Computed values

formula	symmetry	system	method	remark	result
W	Im-3m	interstitial F diffusion, at 1 bar F2, assuming a dilute solution and no compound formation	RPBE + harmonic transition-state theory on rescaled r2SCAN geometries and vibrations	not checked against measurements	log10 permeability in atoms/(m·s) at 100 °C -31.7; log10 permeability in atoms/(m·s) at 400 °C -9.6; log10 permeability in atoms/(m·s) at 800 °C 0.6
Li7Pb2	P-3m1	r2SCAN structure	HSE06 + Boltzmann transport with a constant mean free path	not checked against measurements	transverse orbital magnetoresistance Δρ/ρ at Bλ = 100 T nm (averaged over three axes) 1.8 %; transverse orbital magnetoresistance Δρ/ρ at Bλ = 1000 T nm (averaged over three axes) 51 %; longitudinal orbital MR ratio [ρ(B) − ρ(0)]/ρ(0) at Bℓ = 100 T nm, three-axis mean 0.62 %; longitudinal orbital MR ratio [ρ(B) − ρ(0)]/ρ(0) at Bℓ = 1000 T nm, three-axis mean 11 %
the gas-phase dissociative ionization e⁻ + NbMe4 → NbMe3⁺ + CH3 + 2 e⁻	-	-	ωB97M-V//ωB97X-D3(BJ)	not checked against measurements	thermochemical threshold at 0 K 9.32 eV
TiO2 in the anatase structure with Ti-site substitution of 2 Zr per 8 f.u.	-	SG P-1, 1 SQS cell, unstressed	PBEsol	not checked against measurements	minimum Γ-point optical phonon wavenumber (24-atom cell, without LO/TO splitting) 47 cm^-1; highest long-wavelength optical phonon frequency (24-atom cell, no longitudinal-transverse splitting) 820 cm^-1
a-SiO2 with a surface OH coverage of 4.1 per nm²	-	reaction C6H4N3* + H2 → benzotriazole + H* at a full inhibitor layer of benzotriazole (bound by benzotriazole + OH* → C6H4N3* + H2O; 2.1 per nm²), 1.45 nm² periodic slab, gas held at 10 Pa	transition-state theory on rev-vdW-DF2//r2SCAN+rVV10	r2SCAN+rVV10 missed its lab check on layers' densities and losses; one patch of a glass that a learned potential made; the slab has a lower form	log10(net TOF / s⁻¹) at 150 °C, without competing reactions -16.2; log10(net TOF / s⁻¹) at 250 °C, without competing reactions -12.7; log10(net TOF / s⁻¹) at 350 °C, without competing reactions -10.3; log10(net TOF / s⁻¹) at 450 °C, without competing reactions -8.5
bare TiN(100)	-	reaction [C4H9S]* + Hf(NMe2)4 → NMe2* + [C4H9S]Hf(NMe2)3 (Hf(NMe2)4 = tetrakis(dimethylamido)hafnium) at a full inhibitor layer of butanethiol (bound by BuSH → C4H9S* + ½ H2; 5.6 per nm²), 1.78 nm² cell, gas at 10 Pa	transition-state theory on rev-vdW-DF2//r2SCAN+rVV10	not checked against measurements; from a constrained structure, not a true saddle; its electronic state is in doubt; the final products' energy is unknown; the reference layer relaxed to a lower form; with estimated vibrations	log10(net TOF / s⁻¹) at 150 °C, without competing reactions -87.5; log10(net TOF / s⁻¹) at 250 °C, without competing reactions -72.2; log10(net TOF / s⁻¹) at 350 °C, without competing reactions -61.8
cubic SiC (3C, F-43m) doped with 4.5×10²⁰ cm⁻³ Te (0.926% of the C sites)	-	neutral dopants arranged periodically, fixed undoped r2SCAN cell, without spin-orbit interaction	r2SCAN	not checked against measurements	change in energy on doping of the lowest level arising from the conduction band edge splitting -0.311 eV; CB-edge spectral weight in the lowest split level 31 %; ΔE_C on doping, 2nd-lowest sublevel of the split edge 0.012 eV; unfolded spectral weight of the second-lowest component of the split conduction band minimum 66 %
aqueous conversion of [La(NH2OH)(H2O)7]³⁺ (dodecahedral, singlet, ligand bound by 1 O on N, protonated at amine N) to [La(NH2OH)(H2O)7]³⁺ (square antiprismatic, singlet, ligand bound by 1 amine N, protonated at O on N)	-	ligand, in any protonation state: hydroxylamine	PBE0-D3(BJ)/SMD//B3LYP-D4 with no outer waters	not checked against measurements	ΔG⦵ at 25 °C 12.3 kJ/mol
gas-phase reaction SiH3(NEtMe) → SiH4 + MeN=CHMe	-	-	transition-state theory on ωB97M(2)//PBE0-D3(BJ)	not checked against measurements	log10 of the HPL rate constant k∞ in s⁻¹ at 200 °C -21.0; log10 of the HPL rate constant k∞ in s⁻¹ at 300 °C -15.0; log10 of the HPL rate constant k∞ in s⁻¹ at 400 °C -10.7
amorphous ternary oxide containing gallium and zinc in a mole ratio of 2 to 1	-	Zn atom (bonded to 4 O at 1.93 to 2.09 Å), pristine structure from quench run 2	r2SCAN	such values missed their lab check; a learned potential made the glass	electric quadrupole interaction constant C_Q(⁶⁷Zn) 51.5 MHz; EFG asymmetry parameter η 0.13
Σ7 (41-50)[0001] symmetric tilt grain boundary in hcp Hf	-	-	PBEsol	not checked against measurements; a lower structure may exist; the work of separation may be too high; may not be converged; may depend on the cell's size; the boundary is a wide layer	W_sep 3.52 J/m2
surface reaction Ru(cyclo[C(CHCH3)CHCHCHCH])_ads → Ru_ads + cyclo[C(CHCH3)CHCHCHCH]_ads on Ru(10-11)	-	-	RPBE//rev-vdW-DF2	this method puts whole depositions too far uphill	ΔE_r (each adsorbed species calculated separately) -0.06 eV